Calculated properties

Task: estimate the transition-state theory on optB88-vdW//r2SCAN+rVV10 result for the reaction [C5H13O2Si]* + Mo(CO)6 → [C5H13O2Si]Mo(CO)5* + CO at a full inhibitor layer of trimethoxy(propyl)silane (bound by Si(nPr)(OMe)3 + H* → SiC5H13O2* + CH4O; 2.8 per nm²) on a-SiO2 slab with 4.1 surface OH per nm² (1.45 nm² supercell, gas pressure 10 Pa) (remark: not checked against measurements; one patch of a glass that a learned potential made; the slab has a lower form; with estimated vibrations).
Answer: log10 of the net turnover frequency in s⁻¹ at 150 °C, neglecting competing reactions -12.5, log10 of the net turnover frequency in s⁻¹ at 250 °C, neglecting competing reactions -10.2 and log10 of the net turnover frequency in s⁻¹ at 350 °C, neglecting competing reactions -8.6